First-principles data

Within HSE06 hybrid DFT, Au on Si's site with added H near the interface of SiO2 on Si0.75Ge0.25(001) strained to Si (3.6 angstroms inside the Si0.75Ge0.25 from interface 1) (remark: one site in one model; not checked against measurements) is found to have a transition level above valence band of Si0.75Ge0.25 (0/-1) of 0.35 eV and a transition level above valence band of Si0.75Ge0.25 (-1/-2) of 0.87 eV.